Compound & Symmetry & Method & Result \\
\hline
hexagonal Au1 Mn1 Zn1 & P$\bar{6}$2m, #189 & DFT-r2SCAN & minimum gold–zinc bond distance d$_{min}$ 2.62 Å; minimum manganese–gold bond distance d$_{min}$ 2.77 Å \\
monoclinic As1 Ge2 Li1 O6 & C2/c, #15 & DFT-r2SCAN & average partial charge on lithium by Bader partitioning 0.91 e; average partial charge on germanium by Bader partitioning 2.50 e; average partial charge on arsenic by Bader partitioning 1.83 e; average partial charge on oxygen by Bader partitioning -1.29 e \\